DFT results

## barium copper oxide (Ba2Cu3O6) [P2/m]
r2SCAN results
me*: 2.10 m_0

## Br6Ge2Pb [C2/m]
r2SCAN+rVV10 results
me*: 0.45 m_0

## AsCdOPr [P4/nmm]
r2SCAN results
me*: 0.47 m_0

## Br3SbSr3 [Pm-3m]
r2SCAN+rVV10 results
me*: 0.49 m_0

## F2O2W [Cc]
r2SCAN+rVV10 results
me*: 0.88 m_0

## sodium silver hydride (Na3AgH4) [Pmn2_1]
r2SCAN results
me*: 0.69 m_0

## BCoLiO3 [P-1]
r2SCAN+U results
me*: 17.00 m_0

## sodium barium oxide (Na4BaO3) [Cc]
r2SCAN results
me*: 0.41 m_0

## Cd3Ge3O12Sc2 garnet
r2SCAN results
me*: 0.34 m_0

## C10H8N2O6V2Zn [P-1]
r2SCAN+rVV10 results
me*: 13.00 m_0

## magnesium hafnium titanium nitride (Mg3HfTi2N6) [C2/m]
r2SCAN results
me*: 0.47 m_0

## B2Eu2GeO8 [Pbcn]
r2SCAN results
me*: 16.00 m_0